formula & theory & remark & thermochemical threshold energy at 0 K [eV] \\
\hline
gas-phase dissociative ionization e⁻ + GaH2(NMe3) → GaH2⁺ + NMe3 + 2 e⁻ & r²SCAN-D4//ωB97X-D3(BJ) & not checked against measurements & 8.14 \\
the gas-phase ion-pair formation e⁻ + Mo(C2H4)(CO)5 → Mo(CO)5⁻ + C2H4⁺ + e⁻ & ωB97M-V//ωB97X-D3(BJ) & not checked against measurements & 9.65 \\
dissociative ionization of gaseous ZrCl$_2$(NH$_2$) to ZrCl$_2$⁺ + NH$_2$ + 2e⁻ by electron impact & CCSD(T)//ωB97X-D3(BJ) & not checked against measurements & 11.86 \\
the gas-phase dissociative ionization e⁻ + TiOI2 → TiOI⁺ + I + 2 e⁻ & CCSD(T)//ωB97X-D3(BJ) & not checked against measurements; some of this molecule's thresholds have a large triples correction; includes a large, rough spin-orbit shift & 10.90 \\
the gas-phase dissociative ionization e⁻ + GeH3(vinyl) → GeH2(vinyl)⁺ + H + 2 e⁻ & B2GP-PLYP-D3(BJ)//ωB97X-D3(BJ) & not checked against measurements & 10.51 \\
gas-phase dissociative attachment (e + CuF(OH) → OH⁻ + CuF) & PBE0-D3(BJ)//ωB97X-D3(BJ) & not checked against measurements; the double hybrid and the other functionals disagree & 1.35 \\
gas-phase negative ion formation via e⁻ + GeFCl$_3$ → GeFCl$_2$⁻ + Cl & B2GP-PLYP-D3(BJ)//ωB97X-D3(BJ) & not checked against measurements & 0.04 \\
gas-phase dissociative ionization e⁻ + RhCp(CO)(OH2) → RhCp(CO) + H2O⁺ + 2 e⁻ & B2GP-PLYP-D3(BJ)//ωB97X-D3(BJ) & not checked against measurements; a ground state's spin is unsure & 13.27 \\
gas-phase negative ion formation via e⁻ + CF$_4$ → CF$_3$⁻ + F & ωB97M-V//ωB97X-D3(BJ) & not checked against measurements & 3.76 \\
reaction PO(OH)$_2$(g) + e⁻ → PO(OH)⁻(g) + OH(g) & CCSD(T)//ωB97X-D3(BJ) & not checked against measurements & 2.05 \\
the gas-phase dissociative ionization e⁻ + GeMe3(OiPr) → GeMe3⁺ + OiPr + 2 e⁻ & B2GP-PLYP-D3(BJ)//ωB97X-D3(BJ) & not checked against measurements & 10.40 \\
Ni(NH$_2$) + Cl⁺ + 2e⁻ channel in the electron ionization of gas-phase NiCl(NH$_2$) & B2GP-PLYP-D3(BJ)//ωB97X-D3(BJ) & not checked against measurements; spin-contaminated; an electronic state is unsure & 17.54 \\